{"compound": "OH-terminated amorphous SiO₂ (4.1 OH nm⁻²)", "system": "O atom (in C4H11O2Si; bonded to H and Si; accepting an H bond from O, donating an H bond to O) of the adsorbed product of the step O-Si(nPr)(OMe)2* + H2O → O-Si(nPr)(OH)(OMe)* + MeOH (earlier: Si(nPr)(OMe)3 binds at O-H and loses OMe as MeOH), θ = 0.69 nm⁻²", "method": "HSE06 ΔSCF on r²SCAN+rVV10 geometries", "remark": "not checked against measurements; one small patch, and a learned potential made the glass; the surface is metastable, as it has a lower form; the product may have lower forms", "shift in O 1s core ionisation energy relative to oxygen attached to 2 H in H₂O gas [eV]": -1.84}
{"compound": "OH-terminated amorphous InGaZnO₄ (6.9 OH nm⁻²)", "system": "O atom (in CO; bonded to C, and to Zn of the surface) of reacted CO (turned into CHO2 (with OH from the slab, on In and Zn)), θ = 0.86 nm⁻²", "method": "r²SCAN ΔSCF on r²SCAN+rVV10 geometries", "remark": "not checked against measurements; one small patch, and a learned potential made the glass; the surface is metastable, as it has a lower form; other products may be lower", "ΔBE(O 1s) vs. O bonded to C in CO(g) [eV]": -5.45, "O 1s initial-state shift vs. C-bound O in CO(g) [eV]": -2.22, "O 1s final-state shift (screening part only) vs. C-bonded O in CO(g) [eV]": -3.23}
{"compound": "amorphous mixed oxide of indium, gallium and zinc in the atomic proportions 4:2:3", "system": "O atom (neighbours Ga at 1.82 Å (which has 4 O), Ga at 1.93 Å (5 O), In at 2.19 Å (5 O); 3.68 Å from the defect) at interstitial H (charge -1; as H on metal; nearest metals In at 1.8 Å, In at 2.1 Å, Zn at 2.5 Å, Ga at 2.5 Å and Zn at 3.2 Å)", "method": "r²SCAN ΔSCF", "remark": "not checked against measurements; a learned potential made the glass; usually not the lowest form at this charge; without the cell's charged background, about 0.2 eV higher per unit of positive charge", "oxygen 1s core-level binding energy minus its mean value in the film without defects [eV]": -0.18}
{"compound": "amorphous mixed oxide of indium, gallium and zinc in the atomic proportions 1:3:2", "system": "O atom (neighbours Zn at 1.99 Å (which has 4 O), Zn at 2.03 Å (4 O), Zn at 2.05 Å (4 O), In at 2.11 Å (5 O)), melt-quench model no. 5, without defects", "method": "HSE06 ΔSCF on r²SCAN geometries", "remark": "not checked against measurements; a learned potential made the glass", "oxygen 1s core-level binding energy minus its mean value in the film without defects [eV]": -0.32}
{"compound": "HfO2 on Si(001)", "system": "O atom (bonded to 4 Hf at 2.07 to 2.42 Å; 4.0 Å from the defect's centre; 2.9 Å into the amorphous HfO2 from the interface) at a Si dangling bond (backed by three Si) with Sb in place of the Si (charge 0; 0.3 Å into the Si from the interface) in a stack", "method": "PBEsol ΔSCF on HSE06 geometries", "remark": "atoms' shifts narrowly missed their lab check; one small model of the interface", "O 1s XPS peak shift toward higher binding energy from the average position inside the amorphous HfO₂ before the defect is introduced [eV]": -0.08, "initial-state (IS) core-level shift ΔEIS of O 1s, with the mean binding energy inside the defect-free amorphous HfO₂ taken as zero [eV]": 0.13, "O 1s binding energy shift arising from final-state effects, relative to the average line inside the amorphous HfO₂ in the absence of the defect [eV]": -0.21}
{"compound": "bare (110) face of RuAl", "system": "O atom (bonded to C; one of 2 alike) of intact adsorbed Cr(CO)6, θ = 1.00 nm⁻²", "method": "RPBE ΔSCF on r²SCAN+rVV10 geometries", "remark": "not checked against measurements; at best metastable, as a reacted form is lower; a charge-transfer final state, so the main line may lie higher", "O 1s core-level shift (CLS) from O bound to C in gas-phase Cr(CO)₆ after conversion to the vacuum scale by adding the adsorbate-free surface's work function [eV]": -3.12}